- cubic silicon nitride: DFT-r2SCAN (remark: doubtful: it includes the strain energy of another functional's geometry) energy difference ΔE with respect to the P63/m phase 163.8 meV/atom